compound; system; theory; remark; result
H2O2-mediated oxidation of the SiGe model compound Ge(SiH3)F2–H at the Ge–H bond in water; with 3 extra water molecules treated explicitly, 1 mol L⁻¹ etchant, oxidation via a multistep mechanism; PBE0-D3(BJ)/SMD//B3LYP-D4; "this method missed its lab check; the change with temperature is unreliable; ωB97M-V's barriers for Ge and SiGe are far above those from measured etch rates"; log10 of the Eyring rate per bond in s⁻¹ (80 °C, 1 mol/L of etchant) -6.0
aqueous oxidation of the Ge-Ge bond of GeH2(GeH3)-GeH3 (a cluster model of germanium) by peracetic acid with HF; 1 mol dm⁻³ preassociated etchant, 3 further water molecules treated explicitly, oxidation in one elementary step; ωB97M-V/C-PCM//B3LYP-D4; "this method missed its lab check; the change with temperature is unreliable; B3LYP-D4 and ωB97M-V disagree, so the saddle may be misplaced; probably too high, as this functional overestimates saddles with a long O-O bond; ωB97M-V's barriers for Ge and SiGe are far above those from measured etch rates"; log10 of the Eyring rate per bond in s⁻¹ (80 °C, 1 mol/L of preassociated etchant) -12.8
oxidation of the Si–H bond in SiHF2-H by H2O2 in aqueous solution; with 3 extra water molecules treated explicitly, 1 mol L⁻¹ etchant, oxidation via a multistep mechanism; r2SCAN-D4/SMD//B3LYP-D4; "this method missed its lab check; the change with temperature is unreliable"; log10 of the Eyring rate per bond in s⁻¹ (80 °C, 1 mol/L of etchant) 6.2
the aqueous oxidation of the Si-Si bond of SiH2(SiH3)-SiH3 (a cluster model of silicon) by Cl2; 3 further explicit waters, etchant at 1 mol/L, one-step oxidation; DLPNO-CCSD(T)/CBS//B3LYP-D4 plus ωB97M-V/SMD solvation; "this method missed its lab check; the change with temperature is unreliable"; log10 of the Eyring rate per bond in s⁻¹ (80 °C, 1 mol/L of etchant) -3.8
the aqueous cleavage of the B-N bond of B(OH)2-NHB(NH2)2 (a cluster model of boron nitride) by water (helped by H3PO4); 3 further explicit waters, etchant at 1 mol/L, associative path; LC-ωPBE-D3(BJ)/SMD//B3LYP-D4; "this method missed its lab check; the change with temperature is unreliable"; "log10 of the Eyring rate per bond in s⁻¹ (80 °C, 1 mol/L of etchant) 5.5; log10 of the Eyring rate per bond in s⁻¹ (160 °C, 1 mol/L of etchant) 4.9"
Si–Si scission by HCl(aq) in SiH3-SiH3 (Si cluster model); explicit solvation by 3 extra waters, 1 molar etchant in preassociated form, direct channel, not via an adduct; r2SCAN-D4/SMD//B3LYP-D4; "this method missed its lab check; the change with temperature is unreliable"; log10 of the Eyring rate per bond in s⁻¹ (80 °C, 1 mol/L of preassociated etchant) -8.2
Si-N bond-breaking reaction in wet etching of silicon nitride by aqueous F⁻ (cluster model Si(NH2)F2-NH2); 3 added explicit waters, c(etchant) = 1 mol/L, along the associative path; DLPNO-CCSD(T)/CBS//B3LYP-D4 plus ωB97M-V/SMD solvation; "this method missed its lab check; the change with temperature is unreliable; ωB97M-V's Si-N barriers are far below those from measured etch rates"; log10 of the Eyring rate per bond in s⁻¹ (80 °C, 1 mol/L of etchant) 1.9
the aqueous cleavage of the Si-N bond of SiF3-N(SiH3)2 (a cluster model of silicon nitride) by water (helped by HF); 3 further explicit waters, etchant at 1 mol/L, associative path; PBE0-D3(BJ)/SMD//B3LYP-D4; "this method missed its lab check; the change with temperature is unreliable; a structure keeps a stray imaginary mode; ωB97M-V's Si-N barriers are far below those from measured etch rates"; log10 of the Eyring rate per bond in s⁻¹ (80 °C, 1 mol/L of etchant) 2.9
aqueous reaction Hf(OH)3-OSi(OH)3 + F⁻ (Hf–O cleavage, Hf silicate cluster model); 1 M etchant, 3 more waters treated explicitly, bond from the metal to the incoming group forms first; ωB97M-V/C-PCM//B3LYP-D4; "this method missed its lab check; the change with temperature is unreliable; the metal has fewer neighbors than in many solids, so may react far more easily than its film; the metal may hold too few waters; ωB97M-V's barriers on metals are below measured ones; forms with a further bridge, which can be much lower, were left out"; log10 of the Eyring rate per bond in s⁻¹ (80 °C, 1 mol/L of etchant) 3.7
the aqueous oxidation of the Si-Ge bond of Si(GeH3)(OH)2-GeH3 (a cluster model of SiGe) by H2SO5; 3 further explicit waters, etchant at 1 mol/L, its parts already together, one-step oxidation; LC-ωPBE-D3(BJ)/SMD//B3LYP-D4; "this method missed its lab check; the change with temperature is unreliable; a structure keeps a stray imaginary mode; ωB97M-V's barriers for Ge and SiGe are far above those from measured etch rates"; "log10 of the Eyring rate per bond in s⁻¹ (80 °C, 1 mol/L of preassociated etchant) -5.0; log10 of the Eyring rate per bond in s⁻¹ (130 °C, 1 mol/L of preassociated etchant) -4.0"
HF2⁻-mediated Si–N bond breaking in the Si(NHSiH3)2(OH)-NHSiH3 cluster model of silicon nitride in water; 3 added explicit waters, c(etchant) = 1 mol/L, along the associative path; LC-ωPBE-D3(BJ)/SMD//B3LYP-D4; "this method missed its lab check; the change with temperature is unreliable; ωB97M-V's Si-N barriers are far below those from measured etch rates"; log10 of the Eyring rate per bond in s⁻¹ (80 °C, 1 mol/L of etchant) 2.1
aqueous cleavage of the Sn-O bond of Sn(OH)3-OZn(OH)(H2O)2 (a cluster model of an oxide of In, Ga, Zn or Sn, such as IGZO or ITO) by OH⁻; 3 extra explicit H2O, [etchant] = 1 M, hydrolysis pathway; LC-ωPBE-D3(BJ)/SMD//B3LYP-D4; "this method missed its lab check; the change with temperature is unreliable; the metal has fewer neighbors than in many solids, so may react far more easily than its film; the metal may hold too few waters; ωB97M-V's barriers on metals are below measured ones; forms with a further bridge, which can be much lower, were left out"; log10 of the Eyring rate per bond in s⁻¹ (80 °C, 1 mol/L of etchant) 4.8
cleavage of the Si–O bond by aqueous OH⁻ in the Si(OH)2F-OSi(OH)3 cluster model of SiO2; 6 added explicit waters, c(etchant) = 1 mol/L, along the associative path; r2SCAN-D4/SMD//B3LYP-D4; "this method missed its lab check; the change with temperature is unreliable"; log10 of the Eyring rate per bond in s⁻¹ (80 °C, 1 mol/L of etchant) 6.2
splitting of the Ge–Ge bond of the SiGe model cluster GeH(GeH3)(SiH3)-GeH3 with water as both reactant and solvent; +3 explicit H2O, pure H2O, direct, no adduct; ωB97M-V/C-PCM//B3LYP-D4; "this method missed its lab check; the change with temperature is unreliable; a lower path may exist; ωB97M-V's barriers for Ge and SiGe are far above those from measured etch rates"; "log10 of the Eyring rate per bond in s⁻¹ (80 °C, in pure water) -17.1; log10 of the Eyring rate per bond in s⁻¹ (160 °C, in pure water) -12.7"
cleavage of the Ge–Sn bond by aqueous HF2⁻ in the GeH2(OH)-SnH3 cluster model of GeSn; adduct-free direct pathway, 1 M etchant, 3 added explicit waters; r2SCAN-D4/SMD//B3LYP-D4; "this method missed its lab check; the change with temperature is unreliable"; log10 of the Eyring rate per bond in s⁻¹ (80 °C, 1 mol/L of etchant) -2.6
Si–N bond cleavage in Si(OH)3-NH2 (a silicon nitride cluster model) by OH⁻ with N(CH3)4⁺ in aqueous solution; associative route in 1 M pre-associated etchant with 3 extra explicit solvent waters; LC-ωPBE-D3(BJ)/SMD//B3LYP-D4; "this method missed its lab check; the change with temperature is unreliable; ωB97M-V's Si-N barriers are far below those from measured etch rates"; log10 of the Eyring rate per bond in s⁻¹ (80 °C, 1 mol/L of preassociated etchant) 4.9
SiH(SiH3)2-F + OH⁻ (Si-F cleavage in water, cluster model of halogen-etched Si); 3 added explicit waters, c(etchant) = 1 mol/L, along the associative path; ωB97M-V/C-PCM//B3LYP-D4; "this method missed its lab check; the change with temperature is unreliable; rough, as its top isn't a saddle"; log10 of the Eyring rate per bond in s⁻¹ (80 °C, 1 mol/L of etchant) 6.1
aqueous cleavage of the Ge-N bond of Ge(OH)3-NHGeH3 (a cluster model of germanium oxynitride) by H3PO4; 3 added explicit waters, c(etchant) = 1 mol/L, along the associative path; LC-ωPBE-D3(BJ)/SMD//B3LYP-D4; "this method missed its lab check; the change with temperature is unreliable"; "log10 of the Eyring rate per bond in s⁻¹ (80 °C, 1 mol/L of etchant) 6.4; log10 of the Eyring rate per bond in s⁻¹ (160 °C, 1 mol/L of etchant) 7.1"
Si–N bond cleavage in Si(NH2)3-N(CH3)SiH3 (a cluster model of SiCN) by HF in aqueous solution; 3 added explicit waters, c(etchant) = 1 mol/L, along the associative path; PBE0-D3(BJ)/SMD//B3LYP-D4; "this method missed its lab check; the change with temperature is unreliable; probably overstates the barrier, as another protonated group would leave first; ωB97M-V's Si-N barriers are far below those from measured etch rates"; log10 of the Eyring rate per bond in s⁻¹ (80 °C, 1 mol/L of etchant) 6.4
H3PO4-induced rupture of the Zn–O bond of Zn(OH)(H2O)2–OSn(OH)3 in aqueous medium (cluster representing an oxide of In, Ga, Zn or Sn, like IGZO or ITO); 1 M etchant, 3 more waters treated explicitly, bond from the metal to the incoming group forms first; PBE0-D3(BJ)/SMD//B3LYP-D4; "this method missed its lab check; the change with temperature is unreliable; the metal has fewer neighbors than in many solids, so may react far more easily than its film; the metal may hold too few waters; ωB97M-V's barriers on metals are below measured ones; forms with a further bridge, which can be much lower, were left out"; "log10 of the Eyring rate per bond in s⁻¹ (80 °C, 1 mol/L of etchant) 10.6; log10 of the Eyring rate per bond in s⁻¹ (160 °C, 1 mol/L of etchant) 11.0"
Si–Si acid hydrolysis of Si(SiH3)2(OH)-SiH3 (silicon cluster model, aqueous, with H3O⁺); adduct-free direct pathway, 1 M etchant, 3 added explicit waters; DLPNO-CCSD(T)/CBS//B3LYP-D4 plus ωB97M-V/SMD solvation; "this method missed its lab check; the change with temperature is unreliable; probably too high, as the hydronium must stay beside the bond"; "log10 of the Eyring rate per bond in s⁻¹ (80 °C, 1 mol/L of etchant) -15.0; log10 of the Eyring rate per bond in s⁻¹ (160 °C, 1 mol/L of etchant) -11.9"
the aqueous cleavage of the Ge-H bond of GeH(GeH3)2-H (a cluster model of germanium) by H2F3⁻; 3 further explicit waters, etchant at 1 mol/L, direct path with no adduct; r2SCAN-D4/SMD//B3LYP-D4; "this method missed its lab check; the change with temperature is unreliable; ωB97M-V's barriers for Ge and SiGe are far above those from measured etch rates"; log10 of the Eyring rate per bond in s⁻¹ (80 °C, 1 mol/L of etchant) -6.7
aqueous cleavage of the Ge-O bond of Ge(GeH3)3-OGeH3 (a cluster model of germanium's native oxide) by water; +3 explicit H2O, pure H2O, direct, no adduct; r2SCAN-D4/SMD//B3LYP-D4; "this method missed its lab check; the change with temperature is unreliable"; "log10 of the Eyring rate per bond in s⁻¹ (80 °C, in pure water) -2.3; log10 of the Eyring rate per bond in s⁻¹ (160 °C, in pure water) -1.1"
the aqueous oxidation of the In-As bond of In(OH)2(H2O)-AsH2 (a cluster model of InAs) by HO2⁻; 3 further explicit waters, etchant at 1 mol/L, multistep oxidation; r2SCAN-D4/SMD//B3LYP-D4; "this method missed its lab check; the change with temperature is unreliable; the metal has fewer neighbors than in many solids, so may react far more easily than its film; the metal may hold too few waters; ωB97M-V's barriers on metals are below measured ones"; log10 of the Eyring rate per bond in s⁻¹ (80 °C, 1 mol/L of etchant) 3.4